With MACE-MPA-0+D3(BJ) (machine-learned potential), we obtain for tetragonal TaAs (#109) a volume of 17.0 Å³ per atom.
Calculations on an Al substitutional on Ni in orthorhombic NiCo2Fe (#65) (25% Al) with GGA-PBE yield a lattice constant a of 5.066 Å, a lattice constant b of 7.045 Å, a lattice constant c of 2.513 Å, a mean distance from the doped site to its 12 nearest neighbours of 2.536 Å and a change in volume per atom of 1.135 %.
Calculations on C49 TiSi2(001) surface (12.5 Å film) with PW91 (remark: doubtful: it includes the strain energy of another functional's geometry) yield a surface energy of 1.52 J/m².
Calculations on a 2D form of monoclinic As2Se3 (#12) (2 layers) with r2SCAN+D4 yield an electron affinity of 4.39 eV.